Computed values

magnesium cobalt nickel nitride MgCoNi2N (P2/m, #10), N-site C (C_N), 1/6 substitution by HSE06 (remark: doubtful: the cells may be in different spin or electronic states, so their differences needn't come from the stated change) => electronic density of states near the Fermi level (within about 0.4 eV) 0.214 states/eV per atom, spin polarization near the Fermi level -4.56 %, net spin magnetisation per cell 12.16 μB, maximum site-projected spin moment 1.782 μB
intermetallic PtAu (P4/mmm, #123) by PBEsol => volume 15.9 Å3/atom
ordered Al0.5Ga1.5Te5 (Cm, #8) by HSE06 => calculated energy gap 1.29 eV
HCoOCl (P63mc), Fe substituting for Co, 5.56% Fe by r2SCAN => net spin magnetisation per cell 55 μB, maximum site-projected spin moment 3.617 μB
calcium lanthanum cobalt phosphide CaLaCo4P4 (P4/mmm, #123) by PBEsol => isotropic aggregate V_S 3.405 km s⁻¹, θ_D from the mean sound velocity 462.6 K
In4AlN2As3(11-20) (R3m, #160), t_film = 5.9 Å by HSE06 => electron affinity χ 4.39 eV
Y4AlCl5 (C2/m), (010) surface, 3.7 Å film by HSE06 (remark: doubtful: it includes the strain energy of another functional's geometry) => surface energy σ 0.51 J/m2
Al2Se2Te (I41md), As substituting for Se, 1 in 16 by PBEsol+SOC => net spin magnetisation per cell 0.994 μB, maximum site-projected spin moment 0.264 μB, maximum absolute local orbital moment 0.016 μB
intermetallic ScPdAuAg (I-4m2, #119), neutral Sc antisite on the Au site (Sc_Au), supercell of 32 atoms by PBEsol => electronic density of states near the Fermi level (within about 0.4 eV) 0.439 states/eV per atom
ferroelectric orthorhombic HfO2, O-site H (H_O) (4-fold site), H doping level: 12.5% by HISS => calculated largest gap near E_F 3.926 eV, calculated E_LUMO − E_HOMO 1.205 eV, net spin magnetisation per cell 1 μB, maximum site-projected spin moment 0.087 μB [expt.: undoped HfO2 (phase not stated): band gap = 5.55 eV]
Cd2SnSiAs4 (I-4, #82), Sn-site Ga (Ga_Sn), 1/4 substitution by HSE06 => calculated largest gap near E_F 0.907 eV, calculated E_LUMO − E_HOMO 0.000 eV
calcium niobium oxide CaNbO3 (R3c, #161), (11-20) surface plane, t_film = 5.6 Å by BEEF-vdW (remark: doubtful: it includes the strain energy of another functional's geometry) => surface energy σ 1.11 J/m2
As4Sb4TeSe5 (P2/m, #10) by mBEEF (remark: doubtful: it includes the strain energy of another functional's geometry) => ΔE_f -0.02 eV/atom
intermetallic Ta2NbFe9 (R-3m, #166), neutral missing Ta atom (v_Ta), supercell of 36 atoms by PBEsol => electronic density of states near the Fermi level (within about 0.4 eV) 1.189 states/eV per atom, spin polarization near the Fermi level -6.71 %, net spin magnetisation per cell 28.08 μB, maximum site-projected spin moment 1.535 μB
alpha-Al2O3, Al-site Au (Au_Al), 1/16 substitution by HSE06 => calculated largest gap near E_F 3.204 eV, calculated E_LUMO − E_HOMO 2.520 eV, net spin magnetisation per cell 2 μB, maximum site-projected spin moment 0.932 μB [expt.: undoped Al2O3 (corundum, R-3c): band gap = 9.1 eV (300 K, normal-incidence specular reflectance)]
intermetallic Zr2AgIn (P4/mmm, #123), Ag-site Cd (Cd_Ag), 1/8 substitution by HSE06 (remark: doubtful: it includes the strain energy of another functional's geometry) => substitutional energy -0.18 eV